Calculated properties

Compound  Symmetry  Case  Theory  Remark  Result
PbSnSeTe  Pmm2  -  SCAN  -  atomic volume 31.2 Å³ per atom
Ta2W5  I4/mmm  -  hybrid DFT (HSE06)  without LO-TO splitting  maximum zone-center phonon frequency (no LO-TO splitting) 222 cm⁻¹
orthorhombic LuNbGe₄  Amm2, orthorhombic  on the lattice of LuHfGe4  hybrid DFT (HSE06)  -  DOS within ~0.2 eV of E_F 0.171 states/eV per atom
monoclinic LaYLuF₃Br₆  Cm, monoclinic  -  r2SCAN+D3(BJ)-ATM  -  average ε_∞ 3.022; long-wavelength index of refraction (isotropic average) 1.738
ZrSi2CGe2  Imm2  -  DFT (r2SCAN)  -  distance from Ge to its farthest first-shell neighbor 2.464 angstrom
Mn4GaAl  Cmmm  -3.6% biaxial strain in the (001) plane  hybrid DFT (HSE06)  -  atomic volume 10.7 Å³ per atom
orthorhombic RbInSe  Cmcm, orthorhombic  -  hybrid DFT (HSE06)  -  computed band gap 0.33 eV
monoclinic Rb₂HfCl₂I₄  C2/m, monoclinic  +0.5% uniaxial strain along [100]  DFT (PBEsol)  -  strain energy 0.056 meV atom⁻¹; uniaxial stress (tension positive) 0.099 GPa
cubic Ca₃SnTe₄  Pm-3m, cubic  -  DFT (PBEsol)  -  density ρ 4.959 g/cm³; mean nearest-neighbor separation 3.154 angstrom; length of lattice vector a 6.307 angstrom; mean Sn–neighbor distance (6 nearest neighbors) 3.154 angstrom; mean Ca–neighbor distance (6 nearest neighbors) 3.154 angstrom
trigonal Ge₂ZnS₂Te  P3m1, trigonal  on the lattice of Ge2SnS2Te  hybrid DFT (HSE06)  -  computed band gap 0.70 eV
tetragonal Au₄SnSb  P4/mmm, tetragonal  -  DFT (PBEsol)  -  atomic volume 19.6 Å³ per atom
triclinic TiTeSe₂S₂  P-1, triclinic  +3.6% biaxial strain in the (100) plane, other dimensions held  rVV10  -  strain energy 16.18 meV atom⁻¹; mean in-plane normal stress in the tension-positive convention 2.690 GPa
rhombohedral BaCu₂Ni  R3m, rhombohedral  -  PET-OMat-S (machine-learned potential)  -  formation energy -0.02 eV/atom
La2Mn4Al3GaC2  I4mm  -  DFT (r2SCAN)  -  DOS within ~0.4 eV of E_F 0.431 states/eV per atom; spin polarisation of the electronic states near the Fermi level 23.92 %; highest Gamma-point phonon wavenumber of the calculated cell 492.1 cm⁻¹; largest local magnetic moment (spin contribution) 2.898 Bohr magnetons
monoclinic GaAl₃P₃Sb  Cm, monoclinic  -  DFT (r2SCAN)  -  formation energy -0.50 eV/atom
OsSe2  Pa-3  -  PET-OMAD-S (machine-learned potential)  -  G_VRH 98.42 GPa; aggregate Young's modulus Y (VRH) 244.9 GPa; elastic stiffness constant C11 325.0 GPa; elastic stiffness constant C12 76.74 GPa; elastic stiffness constant C44 84.22 GPa; highest Gamma-point phonon wavenumber of the calculated cell 265.8 cm⁻¹
rhombohedral MgSrNF  R3m, rhombohedral  -  DFT (PBEsol)  -  formation energy -1.73 eV/atom
tetragonal SnSi₇  P-4m2, tetragonal  -1.2% biaxial strain in the (001) plane  DFT (PBEsol)  without LO-TO splitting  maximum zone-center phonon frequency (no LO-TO splitting) 493 cm⁻¹
monoclinic SnSi₃Ge₆  Cm, monoclinic  at 8 GPa  GFN1-xTB (tight binding)  -  lowest zone-center optical phonon frequency (negative if imaginary) -48.76 cm⁻¹
tetragonal SrAuGe₃  I4mm, tetragonal  on the lattice of SrAuSn3  SOGGA  -  DOS within ~0.2 eV of E_F 0.409 states/eV per atom
tetragonal ScRh₂Ni  P4/mmm, tetragonal  -  DFT (PBEsol)  -  resistivity ρ at 300 K 16.6 uOhm cm
rhombohedral LiThNSe  R-3m, rhombohedral  -  hybrid DFT (HSE06)  -  formation energy -1.83 eV/atom
tetragonal ScPt₂Zn  I4/mmm, tetragonal  -0.75% uniaxial strain along [100]  optB86b-vdW  -  DOS within ~0.2 eV of E_F 0.294 states/eV per atom; mean Fermi velocity ⟨v_F⟩ 7.323 10⁵ m/s
tetragonal TiV₃C₂N₂  I4/mmm, tetragonal  -  hybrid DFT (HSE06)  -  computed band gap 0.00 eV